Computed values

Calculations on B1 LuS with r²SCAN yield a ρ of 8.86 g/cc, a formation energy with respect to competing phases of -13 meV/atom, an atomization energy per atom of 5.68 eV atom⁻¹ and a N(EF) of 0.41 per eV per atom.
With r2SCAN+rVV10, we obtain for a (10-10)-oriented ordered Mg₀.₈Cd₀.₂Se surface (P3m1) a surface formation energy of 0.56 J m⁻².
With first-order quasi-harmonic phonons in HSE06 (with r2SCAN's k-mesh correction), we obtain for SrLa₂O₄ (Fd-3m) a HSE06 volume at 300 K including vibrational effects of 19.68 Å³/atom and a fraction of the positive expansion contribution compensated by NTE modes (mode Grüneisen parameter γi < 0) at 300 K, calculated with HSE06 of 8 %.
With r2SCAN+rVV10, we obtain for a (1 0 0)-oriented TiOS surface (I4/m) an ionization energy of 6.03 eV.
With r²SCAN, we obtain for Y9Sn4Se10 (Cm) a magnetic moment per atom of 0.00 μ_B/atom.
With r²SCAN, we obtain for La₂Pd₁₀PtGa₃Th₄O₁₀ (Cmcm) a ΔHf of -2.31 eV atom⁻¹.
With Boltzmann equation in PET-MAD, on a structure that the potential relaxed and DFT didn't, we obtain for Cs₂BiCuTe₃ (P2₁2₁2₁) (temperature: 300) a mode-averaged relative phonon linewidth ⟨Γ/ω⟩ (MLFF + BTE, 300 K) of 17.75 %.
Calculations on CuZnAsO4 (R3) with r2SCAN+U yield a magnetic moment per atom of 0.00 μ_B/atom.
With r²SCAN, we obtain for Mg₂PtGa (F-43m) a ρ of 8.11 g/cc, a formation energy with respect to competing phases of 177 meV/atom, an atomization energy per atom of 3.52 eV atom⁻¹ and a N(EF) of 0.25 per eV per atom.
With r2SCAN+U, we obtain for Cu3AuO2 (I4132) a ρ of 8.24 g/cc and a formation energy with respect to competing phases of 121 meV/atom.
Calculations on KSbS2 (C2/c) with r2SCAN+rVV10 yield a mean refractive index change per unit pressure of 71.12 10⁻³ per GPa, a maximum acousto-optical figure of merit n⁶p²/(ρv³) for longitudinal sound waves of 249.79 10⁻¹⁵ s³/kg and a highest value of the Brillouin figure n⁷p²/(ρv) of 3458 10⁻⁹ m² s/kg.
Calculations on ordered AgIn₀.₅Ga₀.₅TeSe (Pc) with derived from AMSET without the carriers' screening of phonons (r2SCAN's bands fitted to HSE06's, with spin-orbit coupling), and from the phonons' Boltzmann equation (r2SCAN) yield a peak p-type ZT at 900 K with the lattice thermal conductivity scaled from 300 K of 1.61.
Calculations on YS₂ (C2/m) with PBEsol, with the gap widened to HSE06's yield an ion-clamped dielectric constant (Eg increased to the HSE06 value) of 6.0 and a total (electronic + ionic) dielectric constant with the gap shifted to that of HSE06 of 11.3.
With r²SCAN, we obtain for Sc₄Hf₂Tc₃Al₃ (P4/mmm) a shear modulus G of 56 GPa and a modulus of elasticity in tension of 143 GPa.
With r2SCAN+U+rVV10, we obtain for FeOF (P2₁/m) a ΔHf of -2.04 eV atom⁻¹.
Calculations on PbSn₃Se₄ (P2₁/m) with r2SCAN+rVV10 yield a calculated band gap Eg of 0.93 eV.
With optB86b-vdW, we obtain for Ba4O3 (R-3m) a ΔHf of -2.31 eV atom⁻¹.
With r2SCAN+rVV10, we obtain for CsBi (P2₁/c) (temperature: 300) a c-axis lattice thermal conductivity at 300 K from the Boltzmann transport equation with r2SCAN of 0.26 W/(m·K).
With r²SCAN, we obtain for Ca₃BeAl₆O₁₃ (R3m) a ρ of 2.70 g/cc, a formation energy with respect to competing phases of 135 meV/atom and an atomization energy per atom of 6.14 eV atom⁻¹.
Calculations on Se₂S (P2₁/c) with r²SCAN yield a lightest principal electron mass of 0.34 m_e, an effective electron mass mn* in the direction of largest mass of 4.05 m_e, a vertical energy gap from the conduction band edge to the next band up of 0.23 eV, a smallest vertical gap to the next band up among states near the conduction band edge of 0.00 eV, an energy of the lowest opposite-spin conduction state above the conduction band minimum of 0.00 eV and a lowest hole effective mass in any crystal direction of 0.89 m_e.
With HSE, we obtain for RbMoF4 (P21/c) a calculated direct gap Eg^dir of 4.11 eV.
With r²SCAN, we obtain for Ca3Al2Ge3O12 (I41/acd) a bulk modulus of 159 GPa.
With Boltzmann equation in PET-MAD, on a structure that the potential relaxed and DFT didn't, we obtain for BaMg₂WN₄ (P3₁21) (temperature: 300) a Tr(κL)/3 at 300 K (BTE, ML interatomic potential) of 8.29 W/(m·K), a largest principal value of the lattice thermal conductivity tensor at 300 K (machine learning interatomic potential, phonon BTE) of 8.66 W/(m·K), a min. principal κL (300 K, BTE, MLIP) of 8.10 W/(m·K), a lattice thermal conductivity anisotropy ratio κ_max/κ_min at 300 K (BTE, machine-learned potential) of 1.07, a directionally averaged lattice thermal conductivity κL of the isotopically pure crystal at 300 K from the phonon BTE with an ML potential of 8.39 W/(m·K) and a mode-averaged relative phonon linewidth ⟨Γ/ω⟩ (MLFF + BTE, 300 K) of 1.17 %.
With r²SCAN, we obtain for Li₂BaTb₃ScTe₆ (R3m) a ρ of 6.34 g/cc, a formation energy with respect to competing phases of 58 meV/atom and a N(EF) of 0.39 per eV per atom.
Calculations on ordered Mg₀.₅Cd₀.₅SnP₂ (I-4) with DD-r2SCANH with spin-orbit coupling yield a lowest direct band-to-band transition energy minus band gap in DD-r2SCANH of 0.00 eV.
Calculations on Be5Te4S (I-4) with an optimally tuned hybrid (PBE-based) yield a SR exact-exchange weight from optimal tuning of 35.1 % and a Wannier function spread (tuning orbital) of 2.92 Å².
With HSE, we obtain for BaCu₂SiTe₄ (P3₁21) a calculated band gap Eg of 1.52 eV.
With r2SCAN, for the best-conducting or the mean polarisation, we obtain for RaNbO3 (Pm-3m) a lowest plasmon excitation energy (polarization-averaged or polarized along the best-conducting direction) of 2.09 eV.
Calculations on Ga₈Sn₃Te₁₇ (P4) with r²SCAN yield an optical dielectric constant calculated with r2SCAN of 12.95.
With r²SCAN, we obtain for CoTi₂NbS₆ (R-3) a maximum local moment m_max of 1.76 μB, a magnetisation μ0M of 0.05 T, a magnitude of the spin polarisation P at the Fermi energy of 30 % and a lowest energy among non-FM spin configurations, referenced to FM of 23 meV per magnetic atom.
With Boltzmann equation in PET-MAD, on a structure that the potential relaxed and DFT didn't, we obtain for BaPtO₃ (P6₃cm) (temperature: 300) a κC/(κP + κC) at 300 K (phonon BTE, ML potential) of 4.33 %, a proportion of heat-carrying phonon scattering due to 4-phonon interactions at 300 K (Peierls-Boltzmann equation, machine-learning force field) of 5.4 %, a κ-weighted median phonon MFP (MLIP, BTE, 300 K) of 28.2 nm, a κL along a at 300 K (MLIP, BTE) of 2.38 W/(m·K), a MLIP-BTE κl ∥ b at 300 K of 2.38 W/(m·K) and a phonon thermal conductivity along the c axis at 300 K from the BTE with an ML potential of 26.46 W/(m·K).
With Meep, on r2SCAN+rVV10 with the gap of HSE06, we obtain for RuSbAs (Pmn21) a 365 nm extinction ratio as a wire-grid polarizer of 50.6 dB and a transmittance of the wire-grid polariser at a wavelength of 365 nm of 48 %.